DFT results

Calculations on an Al_Ge center in Ge3Si3N8 (No. 174) (sublattice concentration 1/6) with PBEsol (remark: doubtful: the moment doesn't fit the electron count, so bands are partly filled on this k-mesh) yield a total magnetic moment per cell of 0.779 Bohr magnetons and a max. atomic spin moment m_s of 0.175 Bohr magnetons.
Calculations on a Pb_Li center in LiH (lithium hydride) (No. 139) (doped at 1 in 27, biaxially strained by -1% in the (001) plane) with HSE06 (remark: doubtful) yield a total magnetic moment per cell of 0.250 Bohr magnetons and a max. atomic spin moment m_s of 0.061 Bohr magnetons.
With PBE+D3(BJ), we obtain for a neutral Zr_Se center (site 2 of 3) in HfZrSSe3 (No. 156) (24-atom simulation cell) (remark: doubtful: the moment doesn't fit the electron count, so bands are partly filled on this k-mesh) a total magnetic moment per cell of 0.746 Bohr magnetons and a max. atomic spin moment m_s of 0.126 Bohr magnetons.
With LDA, we obtain for Cu substituting for Mg (site 2 of 2) in MgZn2O3 (Cm) (1 in 6) a total magnetic moment per cell of 0.999 Bohr magnetons and a max. atomic spin moment m_s of 0.558 Bohr magnetons.
Calculations on a C_N center (site 2 of 4) in α-silicon nitride (sublattice concentration 1/16) with revPBE (remark: doubtful) yield a total magnetic moment per cell of 0.500 Bohr magnetons and a max. atomic spin moment m_s of 0.274 Bohr magnetons.
With PBE, we obtain for a Ga_Cd center (site 2 of 3) in Mg2Cd3Te5 (magnesium cadmium telluride) (No. 8) (sublattice concentration 1/9) (remark: doubtful) a total magnetic moment per cell of 0.225 Bohr magnetons and a max. atomic spin moment m_s of 0.042 Bohr magnetons.
With PBE, we obtain for a neutral In_Sb center in InSb (indium antimonide) (No. 156) (36-atom simulation cell) (remark: doubtful) a total magnetic moment per cell of 0.229 Bohr magnetons and a max. atomic spin moment m_s of 0.025 Bohr magnetons.
With PBEsol, we obtain for a Ni_Li center in LiBiCl6 (lithium bismuth chloride) (No. 148) (sublattice concentration 1/4) a total magnetic moment per cell of 1.073 Bohr magnetons and a max. atomic spin moment m_s of 0.767 Bohr magnetons.
Calculations on a neutral I vacancy in CsMnI3 (P63/mmc) (30-atom cell) with r2SCAN (remark: doubtful) yield a total magnetic moment per cell of 0.002 Bohr magnetons and a max. atomic spin moment m_s of 4.420 Bohr magnetons.
With HSE06@PBE, we obtain for C substituting for N (site 1 of 2) in BN (P-6m2) (1 in 18) (remark: doubtful) a total magnetic moment per cell of 1 Bohr magnetons.
With PBEsol+D3(BJ), we obtain for a Ge_As center (next to 4 Al) in InGa2Al2As5 (indium gallium aluminum arsenide) (No. 160) (20% Ge-doped) (remark: doubtful) a total magnetic moment per cell of 0.183 Bohr magnetons and a max. atomic spin moment m_s of 0.099 Bohr magnetons.
With r2SCAN, we obtain for a Li_Zn center in Mg4ZnO5 (magnesium zinc oxide) (No. 87) (sublattice concentration 1/4) a total magnetic moment per cell of 0.996 Bohr magnetons and a max. atomic spin moment m_s of 0.143 Bohr magnetons.
Calculations on a neutral Bi-on-Fe antisite in BiFeO2S (P4mm) (30-atom cell) with r2SCAN yield a total magnetic moment per cell of 5 Bohr magnetons and a max. atomic spin moment m_s of 3.640 Bohr magnetons.
Calculations on a neutral Ta_Co center in intermetallic TaNbCo4 (No. 216) (24-atom simulation cell) with LAK (remark: doubtful) yield a total magnetic moment per cell of 26.51 Bohr magnetons.
With PBE, we obtain for a neutral V_As center in Al4P3As (No. 38) ((001)-oriented, in-plane biaxial strain of -1%, supercell size 32 atoms) a total magnetic moment per cell of 0.984 Bohr magnetons and a max. atomic spin moment m_s of 0.060 Bohr magnetons.
With LDA, we obtain for an Ag_Sr center in rock-salt strontium oxide (No. 225) (25% Ag-doped) (remark: doubtful) a total magnetic moment per cell of 0.092 Bohr magnetons and a max. atomic spin moment m_s of 0.028 Bohr magnetons.
Calculations on a neutral Pb vacancy (site 1 of 2) in PbGeC2 (P3m1) (32-atom cell) with PBEsol (remark: doubtful) yield a total magnetic moment per cell of 0.441 Bohr magnetons and a max. atomic spin moment m_s of 0.098 Bohr magnetons.
With PBE, we obtain for a neutral F_i center in cuprite cuprous oxide (24-atom simulation cell) (remark: doubtful: the moment doesn't fit the electron count, so bands are partly filled on this k-mesh) a total magnetic moment per cell of 0.713 Bohr magnetons and a max. atomic spin moment m_s of 0.087 Bohr magnetons.
With PBE, we obtain for a neutral Al_i center in wurtzite aluminum nitride (48-atom simulation cell) a total magnetic moment per cell of 1 Bohr magnetons and a max. atomic spin moment m_s of 0.036 Bohr magnetons.
With PBE, we obtain for a neutral V_Ga center in CuAu-ordered GaAlN2 (No. 115) (32-atom simulation cell) a total magnetic moment per cell of 3 Bohr magnetons and a max. atomic spin moment m_s of 0.705 Bohr magnetons.
With PBEsol, we obtain for a neutral P interstitial in AlB3P4 (P-43m) (32-atom cell) a total magnetic moment per cell of 0.992 Bohr magnetons and a max. atomic spin moment m_s of 0.052 Bohr magnetons.
With mBJ, we obtain for a C_N center (site 1 of 2) in Li16Nb2N8O (No. 148) (sublattice concentration 1/8) a total magnetic moment per cell of 1 Bohr magnetons and a max. atomic spin moment m_s of 0.407 Bohr magnetons.
With PBE+D3(BJ), we obtain for a neutral V_In center (site 6 of 6) in In6AlP2As5 (No. 1) (28-atom simulation cell) (remark: doubtful) a total magnetic moment per cell of 0.444 Bohr magnetons and a max. atomic spin moment m_s of 0.279 Bohr magnetons.
Calculations on a Cu_Mg center in CdMg2O3 (cadmium magnesium oxide) (No. 119) (25% Cu-doped) with PBEsol yield a total magnetic moment per cell of 1 Bohr magnetons and a max. atomic spin moment m_s of 0.709 Bohr magnetons.
Calculations on P substituting for O (site 4 of 4) in KLaTi2O6 (Pmm2) (1 in 24) with PBE yield a total magnetic moment per cell of 1 Bohr magnetons and a max. atomic spin moment m_s of 0.649 Bohr magnetons.
Calculations on a neutral V_Hf center in HfZrO4 (HZO) (No. 65) (24-atom simulation cell) with PBE (remark: doubtful) yield a total magnetic moment per cell of 4 Bohr magnetons.
Calculations on a C_N center in beta-TaNO (sublattice concentration 1/8) with PBEsol (remark: doubtful: the moment doesn't fit the electron count, so bands are partly filled on this k-mesh) yield a total magnetic moment per cell of 0.894 Bohr magnetons and a max. atomic spin moment m_s of 0.202 Bohr magnetons.
With PBEsol, we obtain for a neutral As antisite on the Br site (site 1 of 2) in CrAsBr (#160) (24-atom supercell) (remark: doubtful: the moment doesn't fit the electron count, so bands are partly filled on this k-mesh) a total magnetic moment per cell of 14.52 Bohr magnetons and a max. atomic spin moment m_s of 2.555 Bohr magnetons.
With LDA, we obtain for an As_S center in NaBiS2 (sodium bismuth sulfide) (No. 166) (sublattice concentration 1/14) (remark: doubtful: the moment doesn't fit the electron count, so bands are partly filled on this k-mesh) a total magnetic moment per cell of 0.550 Bohr magnetons and a max. atomic spin moment m_s of 0.171 Bohr magnetons.
Calculations on a neutral Ge vacancy (site 2 of 3) in SnGe3Si2N8 (Pm) (28-atom cell) with LAK yield a total magnetic moment per cell of 4 Bohr magnetons and a max. atomic spin moment m_s of 0.714 Bohr magnetons.
With PBE, we obtain for a neutral Mo_Te center (next to 3 W) in WMoSe2Te2 (No. 156) (24-atom simulation cell) a total magnetic moment per cell of 2 Bohr magnetons and a max. atomic spin moment m_s of 1.595 Bohr magnetons.
With PBEsol, we obtain for an In_Ge center (site 1 of 2) in HfZrGe2O8 (No. 119) (sublattice concentration 1/6) (remark: doubtful) a total magnetic moment per cell of 0.307 Bohr magnetons and a max. atomic spin moment m_s of 0.034 Bohr magnetons.